{"formula": "Ag2ZnGeS4", "sg": "Pmn21, #31", "xc": "HSE", "formation energy [eV per atom]": -0.48, "observed": "Ag2ZnGeS4 (phase not stated): formation enthalpy = -448.9 kJ/mol (298.15 K, from equilibrium with GeS, Ge and ZnS, extrapolated from about 500 K, EMF of galvanic cells)"}
{"formula": "BiTeSe", "sg": "C2/m, #12", "xc": "r2SCAN+rVV10", "formation energy [eV per atom]": -0.27}
{"formula": "BaLa5Se8", "sg": "I-4", "xc": "r2SCAN+rVV10", "formation energy [eV per atom]": -2.35}
{"formula": "ZrMn6Sn6", "sg": "P6/mmm, #191", "xc": "r²SCAN", "formation energy [eV per atom]": -0.14}
{"formula": "MoAs2O7", "sg": "P21/c, #14", "xc": "r²SCAN", "formation energy [eV per atom]": -1.57}
{"formula": "PbY2Te4", "sg": "P2/m", "xc": "r2SCAN+rVV10", "formation energy [eV per atom]": -1.31}
{"formula": "ZrCo2Si2", "sg": "I4/mmm", "xc": "GGA-PBEsol", "formation energy [eV per atom]": -0.89}
{"formula": "InTeS", "sg": "P21/c, #14", "xc": "r2SCAN+rVV10", "formation energy [eV per atom]": -0.49}
{"formula": "FeCd3Zn4Sn8Sb16", "sg": "I-4, #82", "xc": "r2SCAN+rVV10", "formation energy [eV per atom]": -0.03}
{"formula": "NaNdTi2O6", "sg": "Pmc21", "xc": "r²SCAN", "formation energy [eV per atom]": -3.33}
{"formula": "Zr3Tc2Ag", "sg": "P4/mmm, #123", "xc": "r²SCAN", "formation energy [eV per atom]": -0.35}
{"formula": "CuNi2O4", "sg": "Fd-3m", "xc": "r²SCAN", "formation energy [eV per atom]": -1.00}